DFT results

bare monoclinic-phase HfO2 (-111) substrate, surface Hf atom (bonded to 6 O, and to N of the adsorbate; 0.8 Å below the adsorbate-free surface's top heavy atom; one of 2 alike) beside intact adsorbed Zr(NMe2)4, at a coverage of 0.76/nm²; HSE06 ΔSCF on r²SCAN+rVV10 geometries (remark: its lab check passed, but had no case like this; its calibration, in a metal, may not carry over; less sure for a transition metal in a compound); Hf 4f7/2 BE (vs. E_vac of the adsorbate-free surface, one-point calibration to experiment): 21.32 eV